First-principles data

At the transition-state theory on rev-vdW-DF2//r²SCAN+rVV10 level, tris(methylcyclopentadienyl)yttrium adsorbed on a-HfO₂ with an OH site density of 6.7 sites/nm² (at a gas pressure of 10 Pa, in a 1.19 nm² simulation cell) (remark: not checked against measurements; crowded by its periodic images; one patch of a glass that a learned potential made) shows a log10 of the equilibrium fractional coverage by the intact molecule, ignoring reactions (250 °C) of -3.9. According to transition-state theory on optB88-vdW//r²SCAN+rVV10, HfCl4 adsorbed on a full inhibitor layer of (dimethylamino)dimethyl(octyl)silane (bound by SiMe2(nOct)(NMe2) → SiC12H28N* + ½ H2; 1.9 per nm²) on Ru (0001), bare (at a gas pressure of 10 Pa, in a 1.57 nm² simulation cell) (remark: not checked against measurements; it binds more strongly between the inhibitors; the inhibitors move aside, over an unknown barrier; with estimated vibrations) has a log10 of the equilibrium fractional coverage by the intact molecule, ignoring reactions (250 °C) of -4.6. According to transition-state theory on optB88-vdW//r²SCAN+rVV10, HfCl4 adsorbed on a full inhibitor layer of butanethiol (bound by BuSH → C4H9S* + ½ H2; 5.0 per nm²), less one molecule per cell, on (2×1)-O/Mo(110) with 1/2 ML of O at 3-fold sites (at a gas pressure of 10 Pa, in a 1.82 nm² simulation cell) (remark: not checked against measurements; the reference layer relaxed to a lower form; with estimated vibrations) has a log10 of the equilibrium fractional coverage by the intact molecule, ignoring reactions (250 °C) of -7.9. At the transition-state theory on r²SCAN+rVV10 level, triethylaluminium adsorbed on a full inhibitor layer of aniline (bound by aniline → C6H6N* + ½ H2; 2.7 per nm²) on W (110), bare (at a gas pressure of 10 Pa, in a 1.48 nm² simulation cell) (remark: not checked against measurements; with estimated vibrations) shows a log10 of the equilibrium fractional coverage by the intact molecule, ignoring reactions (250 °C) of -2.1.